Calculated properties

Compound & Space group & System & Functional & Result \\
\hline
rhombohedral AgNi & R$\bar{3}$m, rhombohedral & at 1.5 GPa & AM05 & net spin moment 0.13 Bohr magnetons per atom \\
trigonal CdMgSSe & P3m1, trigonal & biaxial ε$_∥$ = -1.6%, (10$\bar{1}$0) plane & GW (G0W0@PBE) & theoretical direct gap E$_g$,dir 2.341 eV \\
K3AgCr2O8 & P-3m1 & - & PBE & volume per atom 16.7 Å³/atom \\
trigonal ReMoS$_3$Se & P3m1, trigonal & - & rSCAN & net spin moment 0.13 Bohr magnetons per atom \\
monoclinic In$_3$Sc$_2$Y$_3$N$_8$ & Cm, monoclinic & - & HSEsol & theoretical electronic band gap 2.15 eV \\
rhombohedral Hg$_2$PBr & R3m, rhombohedral & biaxial ε$_∥$ = +3%, (0001) plane & PBE+D3(BJ) & cell parameter a 4.459 Å; c 21.62 Å; mass density 6.852 g/cm³; mean nearest-neighbor separation 2.600 Å; distance from phosphorus to the closest atom in its first coordination shell 2.437 Å; maximum distance from P to its first-shell neighbors 2.579 Å \\
orthorhombic Ni$_2$CoFe$_3$ & Pmmm, orthorhombic & at 2.5 GPa & PBEsol & density of states within about 0.2 eV of the Fermi energy 0.895 states/eV per atom; spin polarisation in the vicinity of the Fermi level -56.39 %; largest atomic spin magnetic moment 2.608 Bohr magnetons \\
rhombohedral MnNa$_4$SiF$_{12}$ & R$\bar{3}$m, rhombohedral & - & PBEsol & largest atomic spin magnetic moment 2.689 Bohr magnetons \\